{"compound": "Ga2Al3P3Sb2", "space_group": "R3m", "method": "SevenNet-l3i5 (machine-learned potential)", "polycrystalline shear modulus in the Voigt-Reuss-Hill approximation [GPa]": 30.38, "polycrystalline Young's modulus (Hill) [GPa]": 78.59, "elastic constant C11 [GPa]": 106.6, "elastic constant C12 [GPa]": 41.44, "elastic constant C13 [GPa]": 39.27, "elastic constant C33 [GPa]": 118.2}
{"compound": "CsRbCaCl4", "space_group": "I4mm", "method": "PET-OMat-S (machine-learned potential)", "polycrystalline shear modulus in the Voigt-Reuss-Hill approximation [GPa]": 7.24, "polycrystalline Young's modulus (Hill) [GPa]": 19.09, "elastic constant C11 [GPa]": 38.47, "elastic constant C12 [GPa]": 5.52, "elastic constant C13 [GPa]": 9.17, "elastic constant C33 [GPa]": 33.84}
{"compound": "MgIn3", "space_group": "Pm-3m", "method": "PET-OMAD-S (machine-learned potential)", "polycrystalline shear modulus in the Voigt-Reuss-Hill approximation [GPa]": 8.70, "polycrystalline Young's modulus (Hill) [GPa]": 24.47, "elastic constant C11 [GPa]": 52.99, "elastic constant C12 [GPa]": 39.05, "elastic constant C44 [GPa]": 10.08, "ν_H": 0.407}
{"compound": "ordered Mg0.25Hg0.75S", "space_group": "I-42m", "method": "MACE-MPA-0 (machine-learned potential)", "polycrystalline shear modulus in the Voigt-Reuss-Hill approximation [GPa]": 16.40, "polycrystalline Young's modulus (Hill) [GPa]": 44.31, "elastic constant C11 [GPa]": 60.27, "elastic constant C12 [GPa]": 43.90, "elastic constant C13 [GPa]": 44.07, "elastic constant C33 [GPa]": 62.25}